Formula  Space group  System  Theory  Remark  Result
Al2Si2O7  Fdd2  -  r²SCAN  -  lattice thermal conductivity in its best direction at 300 K by the Boltzmann equation in r2SCAN 26.20 W/(m K)
9R-Si  -  -  r²SCAN  -  energy of formation 0.01 eV per atom
orthorhombic SiS2  -  -  HSE06  -  calculated least direct gap 4.21 eV
CaAg11Al  C2/m  -  r²SCAN  -  phonon-limited resistivity at 300 K along the best direction in r2SCAN 9.11 μΩ cm
NiGeO3  C2/c  (11-1) face  r²SCAN+U  -  surface energy 1.25 J/m²
GeO  P212121  -  HSE06  -  calculated least direct gap 1.67 eV; calculated band gap with spin-orbit coupling 1.63 eV
Tb2Ni6InAl9  P6/mmm  -  r²SCAN  -  bulk modulus 126 GPa
BP7O10N6  P1  -  GLLB-SC  -  calculated band gap in GLLB-SC 8.93 eV
LiAuGa2  Fm-3m  (110) face  r²SCAN  -  surface energy 0.49 J/m²
Pd3AuO4  Cmmm  -  r²SCAN  -  volume 13.1 Å³ per atom
rippite (KNbSi2O7)  -  -  r²SCAN  -  energy of formation -2.94 eV per atom
Zr6Ta2O17  Ima2  temperature: 300  r²SCAN  -  share of the heat-carrying phonons' scattering that is by four-phonon collisions at 300 K by the Boltzmann equation in r2SCAN 4.9 %; free path beyond which half of the heat is carried at 300 K by the Boltzmann equation in r2SCAN 13.5 nm
Ba4Bi2N  I4/mmm  -  r²SCAN+rVV10  -  bulk modulus 35 GPa
Zr2Rh  I4/mmm  spin-orbit: if heavy  phonons alone in r²SCAN, at 300 K  -  phonon-limited resistivity at 300 K in r2SCAN, with any correction for spin-orbit coupling 32.75 μΩ cm; mean free path of electrons at 300 K in r2SCAN, with any correction for spin-orbit coupling 4.8 nm
RuSi2  Cmce  -  r²SCAN  -  lattice thermal conductivity in its best direction at 300 K by the Boltzmann equation in r2SCAN 21.37 W/(m K); share of the lattice thermal conductivity in r2SCAN at 300 K that is left in grains of 50 nm 45 %
La4Si3  I-43d  -  r²SCAN  -  bulk modulus 52 GPa
ScTeSe4  C2/m  -  vdW-DF3-opt2  -  density 5.28 g/cm³; energy above competing phases 104 meV/atom; states at Fermi level 0.49 per eV per atom
Y7ScO12  C2/c  -  r²SCAN  -  energy of formation -3.86 eV per atom
BiScO3  R-3  carriers: electrons  HSE06  -  least vertical distance from the electrons' band to the next, near its edge, in HSE06, up to 5 eV 1.41 eV
Sr2HfZrN4  R-3m  temperature: 300  Boltzmann equation in r²SCAN  -  mean lattice thermal conductivity at 300 K by the Boltzmann equation in r2SCAN 4.87 W/(m K); lattice thermal conductivity in its worst direction at 300 K by the Boltzmann equation in r2SCAN 3.81 W/(m K); ratio of the best direction's lattice thermal conductivity to the worst's at 300 K by the Boltzmann equation in r2SCAN 1.42; mean width of the phonons, as a share of their frequency, at 300 K by the Boltzmann equation in r2SCAN 4.44 %; share of the lattice thermal conductivity that is tunnelling between modes at 300 K by the Boltzmann equation in r2SCAN 8.88 %
La2NiCu3Si4  P-4m2  -  r²SCAN  -  density 6.31 g/cm³; energy above competing phases 6 meV/atom; cohesive energy 4.94 eV/atom; states at Fermi level 0.37 per eV per atom
LiBaAlV2Si3O12  P21  temperature: 300  Boltzmann equation in r²SCAN+U  without scattering by spins  mean lattice thermal conductivity at 300 K by the Boltzmann equation in r2SCAN+U 3.16 W/(m K); lattice thermal conductivity in r2SCAN+U at 300 K in the worst direction 0.85 W/(m K); ratio of the lattice thermal conductivity in r2SCAN+U at 300 K in the best direction to that in the worst 5.2
SrYMgCoO6  Pc  -  r²SCAN  the magnetic order is undecided  net moment 0.20 μB per atom
Sc6SiN4  I4/mmm  (110) face  PBEsol  -  work function 3.09 eV